When AsP3S2Y6 (C2/m, No. 12) is calculated with DFT-r2SCAN, the ε″ (interband, 0.5 eV) is 3.3, the ε″ (interband, 0.75 eV) is 0.95, the ε″ (interband, 1 eV) is 0.54, the ε″ (interband, 1.25 eV) is 0.57, the ε″ (interband, 1.5 eV) is 0.72 and the ε″ (interband, 2 eV) is 3.0. We ran DFT-r2SCAN on Sr2Pt3ZnAl4 (P-4m2) and found that its ε″ (interband, 0.5 eV) is 90, its ε″ (interband, 0.75 eV) is 58, its ε″ (interband, 1 eV) is 34, its ε″ (interband, 1.25 eV) is 31, its ε″ (interband, 1.5 eV) is 20 and its ε″ (interband, 2 eV) is 14. We ran DFT-r2SCAN on Au3CuMg (C2/c, No. 15) and found that its ε″ (interband, 0.5 eV) is 95, its ε″ (interband, 0.75 eV) is 36, its ε″ (interband, 1 eV) is 25, its ε″ (interband, 1.25 eV) is 16, its ε″ (interband, 1.5 eV) is 9.8 and its ε″ (interband, 2 eV) is 5.3. When SrZn6Si2 (P4/mmm) is calculated with DFT-r2SCAN, the ε″ (interband, 3 eV) is 23 and the ε″ (interband, 5 eV) is 4.2. When Mo14VZr (Cmmm, No. 65) is calculated with DFT-r2SCAN, the ε″ (interband, 0.5 eV) is 50, the ε″ (interband, 0.75 eV) is 33, the ε″ (interband, 1 eV) is 34, the ε″ (interband, 1.25 eV) is 37, the ε″ (interband, 1.5 eV) is 34 and the ε″ (interband, 2 eV) is 30. When Pu2C3-type C3Yb2 is calculated with DFT-r2SCAN, the ε″ (interband, 3 eV) is 1.9 and the ε″ (interband, 5 eV) is 6.2. When La4PSe2Sn (P2/m, No. 10) is calculated with r²SCAN+rVV10, the ε″ (interband, 0.5 eV) is 4.1, the ε″ (interband, 0.75 eV) is 3.7, the ε″ (interband, 1 eV) is 6.1, the ε″ (interband, 1.25 eV) is 8.3, the ε″ (interband, 1.5 eV) is 8.2 and the ε″ (interband, 2 eV) is 6.6. When As5Zn6 (R-3c, No. 167) is calculated with DFT-r2SCAN, the ε″ (interband, 3 eV) is 23 and the ε″ (interband, 5 eV) is 11. We ran DFT-r2SCAN on Al9Ca2Ir3 (Cmcm, No. 63) and found that its ε″ (interband, 0.5 eV) is 66, its ε″ (interband, 0.75 eV) is 40, its ε″ (interband, 1 eV) is 30, its ε″ (interband, 1.25 eV) is 16, its ε″ (interband, 1.5 eV) is 11 and its ε″ (interband, 2 eV) is 6.7. We ran DFT-r2SCAN on LaPd3Zn9 (C2/m, No. 12) and found that its ε″ (interband, 3 eV) is 9.0 and its ε″ (interband, 5 eV) is 6.2. When AgAu6Ba2Cu (C2/m, No. 12) is calculated with DFT-r2SCAN, the ε″ (interband, 3 eV) is 8.3 and the ε″ (interband, 5 eV) is 5.0. We ran DFT-r2SCAN on ScRu3Sn2 (P-3m1) and found that its ε″ (interband, 3 eV) is 15 and its ε″ (interband, 5 eV) is 11. We ran DFT-r2SCAN on CaIn2Pt (Cmcm, No. 63) and found that its ε″ (interband, 3 eV) is 13 and its ε″ (interband, 5 eV) is 4.8. When SrAg3Sb2 (C2/m) is calculated with r²SCAN+rVV10, the ε″ (interband, 3 eV) is 16 and the ε″ (interband, 5 eV) is 6.9. When Ca2Pd2Ga3 (C2/m) is calculated with DFT-r2SCAN, the ε″ (interband, 3 eV) is 8.8 and the ε″ (interband, 5 eV) is 5.5. We ran r²SCAN+rVV10 on LaY2ScBi4 (P2/m) and found that its ε″ (interband, 3 eV) is 13 and its ε″ (interband, 5 eV) is 9.1. When Bi2Pd8Sc (Immm, No. 71) is calculated with DFT-r2SCAN, the ε″ (interband, 3 eV) is 14 and the ε″ (interband, 5 eV) is 7.1. We ran DFT-r2SCAN on TaW (Imma, No. 74) and found that its ε″ (interband, 3 eV) is 18 and its ε″ (interband, 5 eV) is 17. When Au2SiTe3 (Imm2, No. 44) is calculated with r²SCAN+rVV10, the ε″ (interband, 0.5 eV) is 30, the ε″ (interband, 0.75 eV) is 16, the ε″ (interband, 1 eV) is 8.9, the ε″ (interband, 1.25 eV) is 7.0, the ε″ (interband, 1.5 eV) is 9.0 and the ε″ (interband, 2 eV) is 10. We ran DFT-r2SCAN on CaMg2Sn2 (P4/nmm, No. 129) and found that its ε″ (interband, 3 eV) is 22 and its ε″ (interband, 5 eV) is 4.7. When CaPt2Si2 (I4/mmm) is calculated with DFT-r2SCAN, the ε″ (interband, 0.5 eV) is 41, the ε″ (interband, 0.75 eV) is 35, the ε″ (interband, 1 eV) is 26, the ε″ (interband, 1.25 eV) is 24, the ε″ (interband, 1.5 eV) is 23 and the ε″ (interband, 2 eV) is 17. We ran DFT-r2SCAN on H4N2Yb (I41/amd, No. 141) and found that its ε″ (interband, 0.5 eV) is 4.0, its ε″ (interband, 0.75 eV) is 1.4, its ε″ (interband, 1 eV) is 1.2, its ε″ (interband, 1.25 eV) is 1.6, its ε″ (interband, 1.5 eV) is 1.9 and its ε″ (interband, 2 eV) is 2.1. When LaNiSi (P-6m2, No. 187) is calculated with DFT-r2SCAN, the ε″ (interband, 3 eV) is 10 and the ε″ (interband, 5 eV) is 6.9. We ran DFT-r2SCAN on Er3Ni6Si2 (Im-3m, No. 229) and found that its ε″ (interband, 3 eV) is 10 and its ε″ (interband, 5 eV) is 7.3.